First-principles data

Q: What does r2SCAN+rVV10 give for Sc2SnO2 (I4/mmm)?
A: The width of the photon-energy range with indefinite permittivity is 1.44 eV, the chroma C* is 4, the color coordinate L* is 67, the redness (a*) is 0.00, the b* (yellowness/blueness) is 4 and the lowest plasma energy E<sub>p</sub> over electric-field directions is 0.50 eV.

Task: estimate the r²SCAN result for cadmium hafnium oxide (CdHfO<sub>3</sub>) (#148).
Answer: bulk modulus 157 GPa

Task: estimate the r2SCAN with the coupling to phonons result for magnesium titanium nitride (MgTi<sub>3</sub>N<sub>4</sub>) (#65).
Answer: Sommerfeld coefficient γ (r2SCAN, SOC-corrected where applicable) 9.21 mJ/(mol K²)

Task: estimate the r²SCAN result for intermetallic CaAg<sub>10</sub>Zn<sub>2</sub> (#69).
Answer: E<sub>form</sub> -0.09 eV atom⁻¹

Task: estimate the r²SCAN result for intermetallic MgPdAu<sub>4</sub> (#12).
Answer: second-highest principal plasma energy divided by the highest 0.97, solar absorptance α<sub>s</sub> (flat surface) 30 %, T<sub>vis</sub> (daylight, 10 nm thick film) 36 %, localised surface plasmon Q factor (−ε<sub>1</sub>/ε<sub>2</sub>) for 633 nm light 0.76, optical reflectance for 633 nm light 64 % and reflectance difference between polarizations at 633 nm 5 points

Task: estimate the r²SCAN result for strontium gallium nitride (Sr<sub>3</sub>Ga<sub>3</sub>N<sub>5</sub>) (#15).
Answer: V/N 15.6 A^3/atom

Q: What does r2SCANh, of the electrons alone, at long wavelengths give for tetragonal AgGaS<sub>2</sub>?
A: The Δn is 0.057 and the RI is 2.407.
As measured, AgGaS2 (I-42d) has a size of the birefringence of 0.054 (at 10600 nm) and a refractive index of 2.4 (chalcopyrite).

Q: What does r²SCAN give for Y5S4Br (I4/m)?
A: The E<sub>form</sub> is -2.00 eV atom⁻¹.

Q: What does r2SCAN+rVV10 give for Ga2 Mg2 S3 Te2 (#164)?
A: The E<sub>form</sub> is -1.03 eV atom⁻¹.

Q: What does r²SCAN give for intermetallic DyV<sub>2</sub>Fe<sub>10</sub> (#71)?
A: The modulus of rigidity (G) is 74 GPa and the Young modulus is 188 GPa.

Task: estimate the r²SCAN result for Ti2V2C3 (C2/m).
Answer: width of the photon-energy range with indefinite permittivity 0.00 eV, chroma C* 4, color coordinate L* 74, redness (a*) 2, b* (yellowness/blueness) 3 and lowest plasma energy E<sub>p</sub> over electric-field directions 2.68 eV

Task: estimate the r2SCAN+rVV10 result for rubidium niobium chloride (RbNbCl<sub>6</sub>) (#15).
Answer: E<sub>form</sub> -1.83 eV atom⁻¹